{"formula": "stannite Cu₂CdSnTe₄", "case": "Pt_Cd, 1 out of 4", "xc": "r2SCAN+SOC", "remark": "doubtful: it includes the strain energy of another functional's geometry", "substitution energy E_sub [eV]": 1.3}
{"formula": "V₅Au", "sg": "Cmmm, #65", "case": "Ag_Au, 1 out of 4", "xc": "PBEsol", "substitution energy E_sub [eV]": 1.1}
{"formula": "A-site-ordered perovskite LaRu₄Cu₃O₁₂", "case": "F_O, 1 out of 24", "xc": "r2SCAN", "substitution energy E_sub [eV]": -0.5}
{"formula": "Hf₄C₂SbTe", "sg": "P-6m2, #187", "case": "N_C, 1 out of 8", "xc": "PBEsol", "substitution energy E_sub [eV]": -1.2}
{"formula": "TiNi₃Ge₂", "sg": "P6₃/mmc, #194", "case": "Si_Ge, 1 out of 12", "xc": "LDA", "remark": "doubtful: it includes the strain energy of another functional's geometry", "substitution energy E_sub [eV]": -0.6}
{"formula": "Sr₅Ga₅Bi", "sg": "P-6m2, #187", "case": "Pb_Bi, 1 out of 4", "xc": "MACE-MPA-0 (machine-learned potential)", "substitution energy E_sub [eV]": 0.5}
{"formula": "Nb₃Te₄", "sg": "P6₃/m, #176", "case": "Ag_Nb, 1 out of 12", "xc": "PET-OMat-S (machine-learned potential)", "substitution energy E_sub [eV]": 1.7}
{"formula": "CrTiZrN₃", "sg": "I4mm, #107", "case": "B_N (next to 4 Cr, 1 Ti and 1 Zr), 1 out of 15", "xc": "r2SCAN", "remark": "doubtful: it includes the strain energy of another functional's geometry", "substitution energy E_sub [eV]": 2.3}
{"formula": "Ca₂Ta₂O₇", "sg": "C2/m, #12", "case": "Mo_Ta, 1 out of 6", "xc": "PBEsol", "substitution energy E_sub [eV]": 3.5}
{"formula": "Cd₂ZnTe₃", "sg": "P1, #1", "case": "Cu_Zn (site 2 of 2), 1 out of 4", "xc": "r2SCAN", "substitution energy E_sub [eV]": 1.4}
{"formula": "Mn₂IrCo₂PtAl₂", "sg": "P-4m2, #115", "case": "Zn_Ir, 1 out of 4", "xc": "PET-OMat-S (machine-learned potential)", "substitution energy E_sub [eV]": 1.4}
{"formula": "Hf₃Ta₂Ga₃", "sg": "P6₃/mcm, #193", "case": "Ge_Ga, 1 out of 12", "xc": "HSE06", "substitution energy E_sub [eV]": -0.8}
{"formula": "LaRh₂GaGe", "sg": "I4mm, #107", "case": "Zn_Ga, 1 out of 5", "xc": "PBEsol", "substitution energy E_sub [eV]": 0.8}
{"formula": "Ni₃C", "sg": "P6₃22, #182", "case": "Cu_Ni, 1 out of 18", "xc": "r2SCAN", "substitution energy E_sub [eV]": 0.5}
{"formula": "BaNiCu2", "sg": "R-3m", "case": "Zn substituting for Cu, 1 in 16", "xc": "r2SCAN", "substitution energy E_sub [eV]": -0.4}
{"formula": "Ca₅Pb₃", "sg": "P6₃/mcm, #193", "case": "Ag_Pb, 1 out of 12", "xc": "LDA", "remark": "doubtful", "substitution energy E_sub [eV]": 0.9}